r2SCAN ΔSCF run on amorphous InGaZnO4, Zn atom (neighbours O at 1.90, 1.91 and 2.12 Å; H at 1.63 Å; nearest metal Ga at 3.00 Å; 1.63 Å from the defect) at an O vacancy holding two H (charge 0; as two H on metals; the missing O was bonded to 2 Ga and 1 Zn; nearest metals Ga at 1.7 Å, Ga at 1.9 Å, Zn at 2.0 Å, Zn at 3.8 Å and In at 3.9 Å) (remark: not checked against measurements; a learned potential made the glass) finished: Zn 2p chemical shift in binding energy, referenced to the average of all Zn sites in the defect-free film = 0.42 eV